DFT results

Er4Ni2InGe4 (space group C2/m)
functional: r2SCAN
electrons per atom (filled shells, Er 5d): 2.2
band centre from the Fermi level (filled shells, Er 5d): -2.67 eV
electrons per atom (filled shells, Ni 3d): 8.9
band centre from the Fermi level (filled shells, Ni 3d): -2.01 eV
electrons per atom (filled shells, In 5s): 1.0
band centre from the Fermi level (filled shells, In 5s): -6.17 eV

Zr₃Ni₂Ru intermetallic (space group P4/mmm)
functional: r2SCAN
mean Bader charge (Zr): 1.43 e
mean Bader charge (Ni): -1.35 e
mean Bader charge (Ru): -1.57 e

Ca₇Ga₃N₂ (calcium gallium nitride) (space group Cmmm)
functional: r2SCAN
plasma frequency: 2.99 eV
rms Fermi velocity: 4.18 ×10⁵ m/s
resistivity times mean free path: 23.9 ×10⁻¹⁶ Ω m²
lowest plasma frequency: 2.22 eV
highest plasma frequency: 3.42 eV
resistivity times mean free path along best axis: 18.7 ×10⁻¹⁶ Ω m²

Pd₂HfSn intermetallic (space group Pmmn)
functional: r2SCAN
plasma frequency: 2.87 eV
rms Fermi velocity: 4.18 ×10⁵ m/s
resistivity times mean free path: 26.8 ×10⁻¹⁶ Ω m²
lowest plasma frequency: 2.51 eV
highest plasma frequency: 3.06 eV
resistivity times mean free path along best axis: 23.5 ×10⁻¹⁶ Ω m²

CrVMo₂O₆ (chromium vanadium molybdenum oxide) (space group R3)
functional: r2SCAN
mean spins with what they induce (Cr): 2.85 μB
mean spins with what they induce (V): 1.89 μB

BaRhOF₄ (space group Pbcm)
functional: r2SCAN
electrons per atom (filled shells, Ba 5p): 5.9
band centre from the Fermi level (filled shells, Ba 5p): -10.85 eV
electrons per atom (filled shells, Rh 4d): 6.8
band centre from the Fermi level (filled shells, Rh 4d): -3.24 eV
electrons per atom (filled shells, O 2p): 4.8
band centre from the Fermi level (filled shells, O 2p): -3.99 eV

V₄Ir₂CN (space group P-3m1)
functional: r2SCAN
remark: metallic, and in good metals electrons carry most of the heat
bulk over shear modulus: 1.81
longitudinal sound speed: 6.78 km/s
transverse sound speed: 3.82 km/s
mean sound speed: 4.25 km/s
Debye temperature: 565 K
minimum lattice thermal conductivity: 1.6 W/(m K)

Ni2AuGa2 (space group P4/mbm)
functional: r2SCAN
formation energy: -0.25 eV/atom